compound, case, functional, remark, ΔΦB for electrons (P away from electrode − P toward electrode) [eV]
"shorted SrMoO3(001)/PbTiO3(001)/SrMoO3(001) MFM stack (tetragonal P4mm ferroelectric, SrO electrode termination)", "TiO2-terminated film of 17 cation planes, cubic perovskite SrMoO3 electrodes coherently strained to the film, sharp interfaces, monodomain", RPBE on r²SCAN+rVV10 geometries, "the same calculation in r2SCAN+rVV10 missed its lab check; sensitive to the k-mesh; carriers spilled into the film in r2SCAN+rVV10, so barriers and fields reflect a pinned band edge, not the interface; includes any change in the interface's bonding", 1.01